ZrNi3O5 in #63
functional: r²SCAN+U
V/N: 9.9 Å^3/atom